Simulation summary

formula  space group  system  functional  remark  result
CdTe₃Zn₂  Imm2  (0 1 0)-oriented surface, d_slab = 6.6 Å  HSE06  -  IP 5.8 eV
MgP₄  P1̄  point defect As_P (4-fold site), sublattice concentration 1/24  DSH  -  calculated largest eigenvalue gap in the neighborhood of the Fermi level 1.205 eV; calculated ε(lowest unoccupied) − ε(highest occupied) 1.205 eV
At₃Cd  C2  neutral point defect V_At (site 2 of 4), supercell size: 32 atoms, chemical potential limit: Cd-rich  LDA  doubtful: it includes the strain energy of another functional's geometry  energy of formation 0.7 eV
BiCsHIn  P3m1  -  LAK  doubtful: the gap is so narrow that the bands may be inverted  mh* (harmonic average over directions) 0.064 m0